Simulation summary

crystal  space group  system  theory  remark  mean electron mass [electron masses]
triclinic Be<sub>10</sub>ZnCdO<sub>12</sub>  P1  -  r2SCAN+rVV10  -  0.60
monoclinic Hf<sub>2</sub>ZrS<sub>4</sub>Se<sub>2</sub>  C2/m  2D sheet, 2L  r2SCAN+D3(BJ)  doubtful  0.48
monoclinic WMoS<sub>2</sub>Se<sub>2</sub>  Cm  -  GLLB-SC  -  0.59
monoclinic ZrSSe  C2/m  2D sheet, 1L  r2SCAN+D3(BJ)  doubtful: the k-points may have missed a band edge, or a crossing of bands  0.47
trigonal KNa<sub>3</sub>Te<sub>2</sub>O<sub>6</sub>  P-3  -  SCAN  -  1.48
monoclinic W<sub>2</sub>MoS<sub>3</sub>Se<sub>3</sub>  Cm  2D sheet, 1L  PBE+D3(BJ)  -  0.48
orthorhombic Li<sub>4</sub>Ag<sub>4</sub>SO<sub>3</sub>  Imm2  -  revPBE+D3(BJ)  -  0.50
monoclinic Mg<sub>2</sub>SnGeO<sub>4</sub>  Pm  -  PBE+D3(BJ)  doubtful  0.56